Calculated properties

C7H6N6O6 (P-1, triclinic) | r2SCAN+rVV10 | avg. Bader vol. (C) 8.1 Å^3 | avg. Bader vol. (H) 3.6 Å^3 | avg. Bader vol. (O) 15.2 Å^3 | avg. Bader vol. (N) 11.2 Å^3
Rh7Zn5B3 (Pmma) | r2SCAN meta-GGA | avg. Bader vol. (Rh) 15.2 Å^3 | avg. Bader vol. (Zn) 11.1 Å^3 | avg. Bader vol. (B) 6.7 Å^3
MgIrIn2 (Cmcm, orthorhombic) | r2SCAN meta-GGA | avg. Bader vol. (Mg) 7.1 Å^3 | avg. Bader vol. (Ir) 29.9 Å^3 | avg. Bader vol. (In) 22.1 Å^3
Y4SbAs2P (P2/m) | r2SCAN+rVV10 | avg. Bader vol. (Y) 15.7 Å^3 | avg. Bader vol. (Sb) 38.4 Å^3 | avg. Bader vol. (As) 33.9 Å^3 | avg. Bader vol. (P) 33.0 Å^3
AlSiSe (R-3m) | r2SCAN+rVV10 | avg. Bader vol. (Al) 7.5 Å^3 | avg. Bader vol. (Si) 24.7 Å^3 | avg. Bader vol. (Se) 38.0 Å^3
La2IrGa8 (P4/mmm) | r2SCAN meta-GGA | avg. Bader vol. (La) 21.2 Å^3 | avg. Bader vol. (Ir) 23.2 Å^3 | avg. Bader vol. (Ga) 19.9 Å^3
Sc2RhSi (Amm2) | r2SCAN meta-GGA | avg. Bader vol. (Sc) 11.3 Å^3 | avg. Bader vol. (Rh) 25.9 Å^3 | avg. Bader vol. (Si) 23.5 Å^3
BaFeSi4O10 (P21212, orthorhombic) | r2SCAN+U | avg. Bader vol. (Ba) 24.7 Å^3 | avg. Bader vol. (Fe) 15.0 Å^3 | avg. Bader vol. (Si) 2.7 Å^3 | avg. Bader vol. (O) 17.4 Å^3
MgVO3 (P-1, triclinic) | r2SCAN+U | avg. Bader vol. (Mg) 4.7 Å^3 | avg. Bader vol. (V) 6.9 Å^3 | avg. Bader vol. (O) 12.8 Å^3
La3Pt2Si2N3 (I4/mmm, tetragonal) | r2SCAN meta-GGA | avg. Bader vol. (La) 20.6 Å^3 | avg. Bader vol. (Pt) 21.3 Å^3 | avg. Bader vol. (Si) 8.2 Å^3 | avg. Bader vol. (N) 16.9 Å^3
ZrTiNi2Cu2Al2 (P-4m2, tetragonal) | r2SCAN meta-GGA | avg. Bader vol. (Zr) 13.3 Å^3 | avg. Bader vol. (Ti) 9.8 Å^3 | avg. Bader vol. (Ni) 17.6 Å^3 | avg. Bader vol. (Cu) 16.2 Å^3 | avg. Bader vol. (Al) 9.4 Å^3
La3Ga4Si2 (C2/m, monoclinic) | r2SCAN meta-GGA | avg. Bader vol. (La) 23.8 Å^3 | avg. Bader vol. (Ga) 21.7 Å^3 | avg. Bader vol. (Si) 24.0 Å^3